We ran DFT-HSE06 on substitutional Br on the S site (site 2 of 2) in tetragonal Zn$_3$S$_2$Se (space group P$\bar{4}$m2) (site fraction 1/16) (remark: doubtful: it includes the strain energy of another functional's geometry) and found that its substitution energy is 2.30 eV.